Crystal, Symmetry, Functional, Result
WCoP, Pnma, r²SCAN, width of the photon-energy range with indefinite permittivity 0.00 eV; chroma in the L*a*b* color space 5; CIELAB L* 78; a* value -1; CIELAB b* 5; smallest principal value of ħω_p 1.92 eV
Sr2Pb, P63/mmc, r²SCAN, width of the photon-energy range with indefinite permittivity 0.00 eV; chroma in the L*a*b* color space 9; CIELAB L* 80; a* value -5; CIELAB b* 7; solar absorptivity of a planar surface 51 %
V3PN, Cmcm, r2SCAN+rVV10, width of the photon-energy range with indefinite permittivity 0.00 eV; chroma in the L*a*b* color space 7; CIELAB L* 83; a* value 0.00; CIELAB b* 7; smallest principal value of ħω_p 2.94 eV
LiZn2Ga, Fm-3m, r²SCAN, width of the photon-energy range with indefinite permittivity 0.00 eV; chroma in the L*a*b* color space 8; CIELAB L* 88; a* value -2; CIELAB b* -8; smallest principal value of ħω_p 7.44 eV
YRh6Ge4, P-6m2, r²SCAN, width of the photon-energy range with indefinite permittivity 0.00 eV; chroma in the L*a*b* color space 2; CIELAB L* 76; a* value 2; CIELAB b* 0.00; smallest principal value of ħω_p 2.96 eV
AuSn2, Pa-3, r²SCAN, width of the photon-energy range with indefinite permittivity 0.00 eV; smallest principal value of ħω_p 5.66 eV; reflectance contrast between polarisations at 633 nm 0 points; mean interband contribution to Im ε between 800 and 2500 nm 47.4
ScSn, I41/amd, r²SCAN, width of the photon-energy range with indefinite permittivity 0.00 eV; chroma in the L*a*b* color space 2; CIELAB L* 78; a* value 0.00; CIELAB b* -2; smallest principal value of ħω_p 2.77 eV
NbNi6Te2, I4mm, r²SCAN, width of the photon-energy range with indefinite permittivity 0.00 eV; chroma in the L*a*b* color space 3; CIELAB L* 80; a* value 2; CIELAB b* 2; smallest principal value of ħω_p 2.03 eV
CsCl-type LiHg, Pm-3m, r²SCAN, width of the photon-energy range with indefinite permittivity 0.00 eV; chroma in the L*a*b* color space 3; CIELAB L* 89; a* value 1; CIELAB b* -3; smallest principal value of ħω_p 8.39 eV
CaMgHg2, Fm-3m, r²SCAN, width of the photon-energy range with indefinite permittivity 0.00 eV; chroma in the L*a*b* color space 11; CIELAB L* 93; a* value -2; CIELAB b* 10; smallest principal value of ħω_p 7.18 eV
Zr3AlC, Cmcm, r²SCAN, width of the photon-energy range with indefinite permittivity 0.00 eV; chroma in the L*a*b* color space 4; CIELAB L* 72; a* value 1; CIELAB b* 4; smallest principal value of ħω_p 2.26 eV
BaMg4B5, P4/mmm, r²SCAN, width of the photon-energy range with indefinite permittivity 0.00 eV; chroma in the L*a*b* color space 15; CIELAB L* 88; a* value 3; CIELAB b* 15; smallest principal value of ħω_p 0.80 eV